DFT results

## AuPd$_4$Y$_2$Ge$_3$ (P$\bar{4}$m2)
DFT (r2SCAN) results
permittivity at 633 nm (ε1): -4.8
permittivity at 633 nm (ε2): 8.7